Simulation summary

crystal & symmetry & case & method & remark & result \\
\hline
h-boron nitride & P63/mmc & Al_B-Al_B, at the measured lattice, charge +1, spin 1/2, about C2 symmetry, nucleus: Al with 4 N at 1.75 to 2.02 Å, part of the defect, 1.8 Å from the atom with the most spin, mean of 2 alike & r²SCAN on HSE06 geometries & - & ²⁷Al C_Q -12.2 MHz; net unpaired spin inside the atomic Voronoi polyhedron 0.000 electrons \\
polar orthorhombic (Pca21) Hf0.5Zr0.5O2 with Ba on 3.12% of the cation sites and compensating vacancies on 1.56% of the O sites & - & Zr16Hf15BaO63 SQS (one configuration), (111) film strained biaxially by +3%, collective polarization reversal, anions crossing the cation planes, Pbcm-mediated & HSE06 on r²SCAN+rVV10 geometries & - & calculated energy gap (at the transition state) 5.07 eV \\
pristine Cu(100) surface & - & reaction NH3 → NH2* + H* (dissociative adsorption), cell cross-section 1.01 nm² parallel to the surface & transition-state theory on rev-vdW-DF2//r²SCAN+rVV10 & r2SCAN+rVV10 missed its lab check on barriers & log10 of the gas-surface reaction rate in s⁻¹ per free site at a reactant gas pressure of 1 Torr and 100 °C -5.4; log10 of the gas-surface reaction rate in s⁻¹ per free site at a reactant gas pressure of 1 Torr and 200 °C -3.8; log10 of the gas-surface reaction rate in s⁻¹ per free site at a reactant gas pressure of 1 Torr and 300 °C -2.7; log10 of the gas-surface reaction rate in s⁻¹ per free site at a reactant gas pressure of 1 Torr and 400 °C -1.9; base-10 logarithm of the rate constant (s⁻¹) at 100 °C, with the adsorbed state as the initial state -4.6; base-10 logarithm of the rate constant (s⁻¹) at 200 °C, with the adsorbed state as the initial state -1.1 \\
α-Al2O3 & R-3c & H on O's site, charge -2, 1 unpaired electron, H relaxed off the site, like an interstitial beside a vacancy, no free-carrier scattering, 1e20 defects/cm³ & PBEsol (partly with r²SCAN force constants) + T-matrix and Boltzmann transport & the same calculation in r2SCAN missed its lab check on dopants that give free carriers; the defect's scattering is probably a little low; leaves out scattering by the defect's spin or reorientation & average rate of phonon scattering by defects at 2 THz 8.0 ns⁻¹; average rate of phonon scattering by defects at 3 THz 140 ns⁻¹; average rate of phonon scattering by defects at 4 THz 200 ns⁻¹; average rate of phonon scattering by defects at 6 THz 210 ns⁻¹; average rate of phonon scattering by defects at 8 THz 200 ns⁻¹; average rate of phonon scattering by defects at 12 THz 220 ns⁻¹ \\
polar o-phase (Pca21) HfO2 (101) film with 8 layers of metal ions and vacuum on both sides & - & polar axis: c, biaxial strain: -1.5%, adsorbates: none & r²SCAN+rVV10 & not checked against measurements; it may have no barrier to the lower form; only metastable; the k-mesh can miss a band edge & ionisation energy of the positively polarised face 3.94 eV; E_vac − E_VBM at the negative polar surface 6.81 eV; electron affinity of the positive polar surface 1.64 eV; electron affinity E_vac − E_C on the side with negative bound polarization charge 4.51 eV; calculated energy gap (counting any surface states) 2.30 eV \\
Mo(CH2CHCHCH2)2 + HCl → MoH(CH2CHCHCH2)2Cl (gas phase, oxidative addition) & - & - & r²SCAN-D4//ωB97X-D3(BJ) & the same calculation in ωB97M-V missed its lab check on transition metals' reaction enthalpies; a species has a lower, rearranged form & ΔH_rxn at 298 K -174.6 kJ mol⁻¹ \\
amorphous gallium zinc oxide with an atomic Ga:Zn ratio of 1:5 & - & O atom (bonded to 4 Zn; 2.80 Å from the defect) at an O vacancy with one H 2.4 Å away (charge -1; as H on metal; the missing O was bonded to 4 Zn; the metals nearest to the vacant site are Zn at 1.6 Å, Zn at 1.6 Å, Zn at 1.8 Å, Zn at 2.3 Å and Zn at 3.2 Å) & HSE06 on r²SCAN geometries & such values missed their lab check; a learned potential made the glass; the structure isn't a minimum in HSE06; it may ionize in a larger cell; metals trap two of the electrons, and in HSE06 such forms are almost never as stable as charge +1 & ¹⁷O QCC (C_Q) -2.31 MHz \\
Ruddlesden-Popper Sr4Zr3O10 & - & (001) film at -2% biaxial strain, space group P21/c, the ideal Ruddlesden-Popper cell's axes a ≤ b, single domain at 0 K and fixed strain & DFT (PBEsol) & not checked against measurements; the Ruddlesden-Popper cell can't hold tilts that may lower it & lowest principal value of the static dielectric constant κ 24.4; intermediate principal static dielectric constant 31.7; largest principal static dielectric constant 33.6 \\
β-Si3N4(0001) with 6.0 NH2 and 6.0 NH per nm² & - & reaction N-H* + As(NMe2)3 → N-As(NMe2)2* + HNMe2 (first ligand exchange), 1.50 nm² cell & r²SCAN+rVV10 & not checked against measurements; includes a rearrangement after desorption & volatile by-product desorption energy -1.02 eV \\
OH-terminated α-cristobalite SiO2(101) with 4.9 single Si-OH groups per nm² & - & band of the bend of OH bonded to Si (mixed with the Si-O stretch of O bonded to Mg and Si; one mode per cell) at the reacting site after the step O-SiMe3* + MgCp2 → O-Mg(C5H5)* + Si(C5H5)Me3 (earlier: SiMe3(NMe2) binds at O-H and loses NMe2 as HNMe2), cell covering 1.6 square nanometres & rev-vdW-DF2 & such values missed their lab check in r2SCAN+rVV10; the product may have lower forms & wave number (harmonic) 1034 cm-1 \\
a parallel bilayer of MgCl2 on SnS2 sliding from AbC AbC to AbC BcA stacking & - & sites lettered from the bottom, anions in capitals, strained to a common lattice & r²SCAN+rVV10 & not checked against measurements & in-plane lattice constant 3.640 Å; biaxial strain Δa/a_0 of the SnS2 sheet -0.41 %; biaxial strain Δa/a_0 of the MgCl2 sheet 0.76 %; change in the electrostatic potential discontinuity, top-side minus bottom-side vacuum -17.2 mV; out-of-plane 2D switchable polarisation (magnitude of ΔP_z/2) 0.076 pC/m; interlayer binding energy (in AbC BcA stacking) 12.47 meV/Å² \\
B grain-boundary diffusion in the (11-21)[1-100] symmetric tilt GB of HCP Ru & - & - & DFT (PBEsol) & the same calculation in r2SCAN missed its lab check & substitutional B energy relative to the most stable B site there 0.20 eV; relative stability of the B interstitial (energy above the lowest-energy B state there) 0.00 eV \\
a-InGaZnO (In:Ga:Zn = 4:1:1) & - & Ga atom (bonded to 4 O; 3.10 Å from the defect) at interstitial H (charge -1; as a hydroxyl; nearest metals Zn at 2.4 Å, In at 2.7 Å, In at 3.1 Å, Ga at 3.1 Å and Ga at 3.2 Å) & r2SCAN meta-GGA & such values missed their lab check; a learned potential made the glass; it may ionize in a larger cell; metals trap two of the electrons, and in HSE06 such forms are almost never as stable as charge +1; includes a lasting rearrangement of the glass & C_Q(⁷¹Ga) 19.9 MHz; EFG tensor asymmetry 0.86 \\
amorphous In-Zn oxide (In:Zn = 1:2) & - & H atom (of a hydroxyl; nearest O at 1.060 and 1.42 Å; its O has Zn at 1.89 Å (which has 4 O), Zn at 1.94 Å (4 O), Zn at 2.05 Å (4 O)) at interstitial H (charge +1; as a hydroxyl; nearest metals Zn at 2.4 Å, Zn at 2.4 Å, Zn at 2.5 Å, Zn at 2.6 Å and In at 2.6 Å) & LAK on r²SCAN geometries & such values missed their lab check, which had only other elements; a learned potential made the glass & NQCC C_Q for ²H 0.085 MHz; EFG tensor asymmetry 0.10 \\
hafnium zirconate (HfZrO4) & Pc & Mg_Hf-N_O, polar orthorhombic phase, alternating Hf and Zr (001) planes, +3 charge state, 3-fold coordinated O site, C1 symmetry & RPBE at r²SCAN's lattice & - & average distance between the defect N atom and 2 neighboring O atoms 1.280 Å \\
bare Ge(100) p(2×2) surface with tilted dimers & - & surface Ge atom (bonded to 3 Ge, and to Al of the adsorbate; 0.2 Å below the adsorbate-free surface's top heavy atom) beside intact adsorbed AlEt3, surface coverage 0.78 nm⁻² & r²SCAN ΔSCF on r²SCAN+rVV10 geometries & its lab check passed, but had no case like this; a 3p hole stands in for the 3d one; at best metastable, as a reacted form is lower & Ge 3d5/2 core ionization energy (relative to the vacuum level of the surface with no adsorbate, calibrated using one experimental peak) 33.41 eV; Ge 3d5/2 core-level shift with respect to the substrate line -0.39 eV; initial-state Ge 3d5/2 chemical shift referenced to the substrate signal -0.42 eV; ΔBE_final(Ge 3d5/2) vs. substrate peak 0.03 eV \\
Ta2AlC & P63/mmc & rhenium diffusion via vacancies, substituting for Al, as a complex with a vacant Al site & r2SCAN meta-GGA & this method missed its lab check & diffusion activation energy at constant vacancy concentration 1.39 eV \\
MoOCl4 adsorbed on Al-precovered Mo(321) with 5.4 Al atoms per nm² & - & 1.11 nm² of surface per periodic cell & RPBE//rev-vdW-DF2 & the same calculation in rev-vdW-DF2 missed its lab check on clean surfaces; an adsorbed state may be short-lived; it may split as it lands & binding energy to the surface (negative if bound) -2.86 eV; change in adsorption energy relative to the clean surface (positive = weaker binding) 1.79 eV \\
lithium fluoride (LiF) & Fm-3m & sheared along [1-10] on (110), cell otherwise free to relax & r2SCAN meta-GGA & this method missed its lab check; in r2SCAN an instability sets in before the peak & theoretical shear strength at the first true-stress peak 7.17 GPa; ideal-strength-to-shear-modulus ratio 0.152 \\
bare Ni(111) & - & ordered monolayer of the carboxylic acid C13H23F3O2 (R-COOH → RCOO* + ½ H2, R = 12,12,12-trifluorododecyl), 3.85 molecules per nm², 1 per cell & optB88-vdW on rev-vdW-DF2 geometries & not checked against measurements; uncertain by about 0.2 μB & Δμ_spin of the ferromagnetic slab (coated − uncoated) 0.1 μB per molecule \\
a-InGaZnO (In:Ga:Zn = 1:3:2) & - & O atom (bonded to 1 In, 1 Ga and 1 Zn; 3.68 Å from the defect) at interstitial H (charge +1; as a hydroxyl; nearest metals Ga at 2.4 Å, In at 2.6 Å, Ga at 2.7 Å, Zn at 2.9 Å and Ga at 3.2 Å) & LAK on r²SCAN geometries & such values missed their lab check; a learned potential made the glass & ¹⁷O QCC (C_Q) 5.42 MHz \\
the reaction NiCl2* → NiCl* + Cl* on Ni/Si-terminated NiSi(111) precovered with 3.5 N(CH3)2 per nm² & - & 1.16 nm² cell & r²SCAN+rVV10//rev-vdW-DF2 & this method puts whole depositions too far uphill; the layer rearranges into a higher form than its reference, and a lower one may exist; it may split as it lands & energy of reaction with all species adsorbed separately -0.77 eV \\
gaseous V(O)Et3 & - & name: triethyloxovanadium & B2GP-PLYP-D3(BJ)//ωB97X-D3(BJ) & not checked against measurements & adiabatic ionization energy (AIE) including structural rearrangement of the cation 6.62 eV; EA_vert 0.27 eV; adiabatic electron affinity E_ea 0.99 eV; anion vertical electron detachment energy (VEDE) 1.32 eV \\
oxygen vacancy near the interface of (0001)-oriented GaN with Al2SiO5 & - & a-Al2SiO5 on Ga-face GaN(0001), interface 1, 0.8 Å into the a-Al2SiO5, 2 Al + 1 Ga neighbours & TASK & one site in one model; a lower structure may be missing; the same calculation in HSE06 missed its lab check & defect transition level (+2/+1) above E_V of GaN 1.88 eV \\